DFT results

A surface O atom (bonded to 2 Si, and to Ti of the adsorbate; 0.8 Å below the adsorbate-free surface's top heavy atom) beside intact adsorbed Ti(OMe)4 on amorphous SiO2 with 4.1 OH per nm² (coverage 0.69 per nm²) was studied in HSE06 ΔSCF on r²SCAN+rVV10 geometries (remark: its lab check passed, but had no case like this; one small patch, and a learned potential made the glass; the surface is metastable, as it has a lower form), where its O 1s core-level binding energy (CLBE, from the surface's pre-adsorption vacuum level, aligned to one measured peak) equals 537.55 eV and its ΔBE(O 1s) vs. the substrate peak equals -0.62 eV.